- Mn₃V₆TiZr₂ [Immm, orthorhombic], [001] axis strained uniaxially by +0.5%: HSEsol electronic density of states near the Fermi level (within about 0.4 eV) 0.741 states/eV per atom